Simulation summary

| Formula | Space group | Functional | Remark | Formation energy per atom [eV per atom] |
|---|---|---|---|---|
| ordered BeZn0.5Hg0.5S2 | Pm | DFT (PBEsol) | - | -0.7 |
| Mg2GeO4 | Fd-3m | DFT (PBEsol) | - | -2.4 |
| Mn2FeSn | F-43m | DFT (PBEsol) | doubtful | 0.1 |
| Cs2TiF4Cl2 | C2/m | DFT-LDA | doubtful: it includes the strain energy of another functional's geometry | -3.0 |
| Cu4Ga3AlO8 | P-3m1 | DFT-LDA | doubtful: it includes the strain energy of another functional's geometry | -1.8 |
| Y4AgZn | P4/mmm | PET-OMAD-S (machine-learned potential) | - | -0.2 |
| CsCo2P2 | I4/mmm | DFT-LDA | doubtful: it includes the strain energy of another functional's geometry | -0.7 |
| TaMo3Se8 | Pm | optB88-vdW | - | -0.7 |
| VW2Ge3Si3 | I4mm | GAM | doubtful: it includes the strain energy of another functional's geometry | -0.6 |
| ScZrRuAg | P4mm | r2SCAN meta-GGA | - | -0.4 |
| Au2SnBi | Pmmn | HSE06 hybrid DFT | doubtful: it includes the strain energy of another functional's geometry | -0.1 |
| TaMoAs2 | P-3m1 | HSE06 hybrid DFT | doubtful: it includes the strain energy of another functional's geometry | -0.4 |
| NiPdZn10 | Imm2 | HSE06 hybrid DFT | - | -0.2 |
| Be3HgS4 | P-43m | MACE-MPA-0 (machine-learned potential) | - | -0.7 |
| Nb2PtAl3 | P63/mmc | MS-PBEl | doubtful: it includes the strain energy of another functional's geometry | -0.7 |
| Ba3HfZr2P6 | C2/m | PET-OMat-S (machine-learned potential) | - | -1.1 |
| Fe3Al2Si | P63/mmc | MACE-MPA-0 (machine-learned potential) | - | -0.3 |
| Sb2Te2Se3 | C2/m | SCAN+rVV10 | - | 0.0 |
| AgAlSiTeSe3 | P1 | MACE-MPA-0 (machine-learned potential) | - | -0.5 |
| Ca3Nb2O8 | C2/m | DFT (PBEsol) | - | -3.0 |
| Ni7PtAl4 | Pm | PET-OMat-S (machine-learned potential) | - | -0.6 |
| Hf2PdAu3 | P4mm | HSE06 hybrid DFT | doubtful: it includes the strain energy of another functional's geometry | -0.8 |
| Ir3Ni | P4/mmm | r²SCAN+rVV10 | - | 0.0 |
| TiWNiCu | P4mm | SOGGA | doubtful: it includes the strain energy of another functional's geometry | 0.0 |
| ordered In0.75Al0.25P0.5Sb0.5 | Cmm2 | r2SCAN meta-GGA | - | -0.3 |
| Ti8AgPdZn2 | I4/mmm | DFT (PBEsol) | - | -0.2 |
| Ti4In2C | I41/amd | HSE06 hybrid DFT | doubtful: it includes the strain energy of another functional's geometry | -0.5 |
| Sn5PbSe8 | C2/m | rVV10 | - | -0.4 |
| La2AlSi | Pmc21 | DFT (PBEsol) | - | -0.6 |
| W3GeSi5 | I4mm | r²SCAN+SOC | doubtful: it includes the strain energy of another functional's geometry | -0.2 |
| FeAg6Cu2 | Fmmm | DFT (PBEsol) | - | 0.2 |
| Zr3Ir2NiZnAl2 | Amm2 | MACE-MPA-0 (machine-learned potential) | - | -0.8 |